Simulation summary

Cl6 Mn1 Na3 (P2_1/c, no. 14) by r²SCAN+U => me* (DOS) 9.4 m₀, Nc at 300 K 7.2e+20 cm⁻³, CB1–CB2 separation within the CBM spin channel 0.00 eV, energy distance to the bottom of the conduction band of opposite spin 2.61 eV, hole mass 9.6 m₀, hole DOS mass mdh 7.7 m₀